First-principles data

When tetragonal PtInAl in P4/nmm is calculated with r2SCAN, from the optical spectrum, the intraband plasma energy ħω_p is 7.39 eV.

When hexagonal BaHfAs2 in P6_3/mmc is calculated with r2SCAN+rVV10, from the optical spectrum, the intraband plasma energy ħω_p is 1.98 eV.

When tetragonal HfNb2Te2 in P4/mmm (wavelength: 633, thickness: 10) is calculated with r2SCAN+rVV10, from the optical spectrum, the intraband plasma energy ħω_p is 3.29 eV.

When monoclinic NaAc2Cu3O6 in C2/m is calculated with r2SCAN+rVV10, from the optical spectrum, the intraband plasma energy ħω_p is 3.67 eV.

When orthorhombic CaPtCd in Pnma is calculated with r2SCAN, from the optical spectrum, the intraband plasma energy ħω_p is 4.49 eV.

When trigonal zinc acetylide in P-3m1 (wavelength: 633, thickness: 10) is calculated with r2SCAN, from the optical spectrum, the intraband plasma energy ħω_p is 4.84 eV.

We ran r2SCAN+rVV10, from the optical spectrum on Ba3Ge3H2 in C2/m (wavelength: 633, thickness: 10) and found that its intraband plasma energy ħω_p is 1.57 eV.

We ran r2SCAN, from the optical spectrum on tetragonal YZn2Ge2 in I4/mmm and found that its intraband plasma energy ħω_p is 5.79 eV.